Crystal & Space group & Functional & Result \\
\hline
monoclinic MoTiLi₄O₆ & C2 & r²SCAN+U shifted to the HSE06 gap & zero-frequency electronic refractive index 2.16; high-frequency dielectric constant 4.64; refractive index n (λ = 589 nm) 2.29; birefringence Δn at long wavelengths 0.193; Δn at 589 nm 0.290; absorption threshold for vertical transitions at α = 1 μm⁻¹ 2.08 eV \\
orthorhombic Pd₃YCa₂ & Cmmm & r2SCAN & bulk modulus 66 GPa \\